orthorhombic antipolar ZrO2 (space group No. 61, Pbca) containing cerium on 12.5% of its cation sites, coherent with the (001) plane of the polar phase at -2% biaxial strain, in its own most stable orientation, one SQS supercell (Zr28Ce4O64)
functional: r²SCAN+rVV10
mean Bader charge of Ce: 2.41 e
mean Bader charge of Zr: 2.69 e
mean Bader charge of O: -1.33 e